First-principles data

[HSE06] AlGeSe in #186: computed Eg^dir = 1.42 eV, computed band gap including spin-orbit coupling = 1.06 eV
[HSE06] Ba2Ca2Sb2O in I4/mmm: computed Eg^dir = 0.99 eV
[HSEsol] Rb2AgNbS4 in #70: computed Eg^dir = 3.17 eV, computed band gap including spin-orbit coupling = 3.12 eV, ρ = 3.56 g/cm^3, energy relative to the most stable decomposition products = -8 meV/atom
[r2SCANh] Cs2AuI in #225: computed Eg^dir = 3.91 eV, computed band gap including spin-orbit coupling = 3.69 eV, ρ = 5.47 g/cm^3, energy relative to the most stable decomposition products = 19 meV/atom